Computed values

Calculations on CH$_2$CHC(O)CHC adsorbed on the Ru (0001) facet with rev-vdW-DF2 yield a d$_{min}$(C–Ru), adsorbate C to surface Ru of 2.01 Å, a d$_{min}$(O–Ru), adsorbate O to surface Ru of 2.04 Å, a longest C–C bond in the adsorbed species of 1.47 Å and a C-O bond length of the adsorbed species of 1.31 Å.